Simulation summary

wurtzite zinc selenide in P6₃mc by GW (G₀W₀@PBE) → computed band-gap energy 2.36 eV [measured: band gap 2.8 eV (wurtzite)]
HfSSe in P3m1 by GW (G₀W₀@PBE) → computed band-gap energy 1.29 eV
tin selenide (SnSe), nanosheet by PW91 → computed band-gap energy 0.78 eV
HfSi₇C₈ in Pm by HSE06@PBE → computed band-gap energy 2.53 eV